First-principles data

With HSE06, we obtain for Ni₂O₃ [Fdd2] a volume of 8.8 Å³/atom.
Calculations on FeScGeSe₅ [Cmce] with r²SCAN+rVV10 yield a volume of 26.1 Å³/atom.
With r2SCAN, we obtain for Cu3AsO4 [I-42m] a volume of 12.0 Å³/atom.
Calculations on CaFeVO₄ [P2₁/c] with r²SCAN+U yield a volume of 10.6 Å³/atom.
Calculations on V₆MnSn [Pm3̄] with r2SCAN yield a volume of 14.1 Å³/atom.
With r²SCAN+rVV10, we obtain for AlO(NO₃) [Cmme] a volume of 10.4 Å³/atom.
Calculations on Ta₄Ir₅As₅ [I4̄] with PBEsol yield a volume of 18.8 Å³/atom.
With r2SCAN, we obtain for GaHfF₇ [P2₁/c] a volume of 12.1 Å³/atom.
With r2SCAN, we obtain for Cr₂Mn₃H₅ [C2/m] a volume of 7.1 Å³/atom.
Calculations on LaF [P4₂/mmc] with r2SCAN yield a volume of 23.9 Å³/atom.
Calculations on Li₃FeN₂ [Pmna] with r2SCAN yield a volume of 9.1 Å³/atom.
With r2SCAN, we obtain for MnFe₂Co [I4/mmm] a volume of 11.7 Å³/atom.
Calculations on SrLaFeTcO₆ [P4/mmm] with r²SCAN+U yield a volume of 12.4 Å³/atom.
With r2SCAN, we obtain for BaSnNbN₃ [Cc] a volume of 22.4 Å³/atom.
With r2SCAN, we obtain for Nb₂Cr₂Mn₂Ga₃C₃ [C2/c] a volume of 12.3 Å³/atom.
With r²SCAN+rVV10, we obtain for SnMoSe₅ [P1] a volume of 26.4 Å³/atom.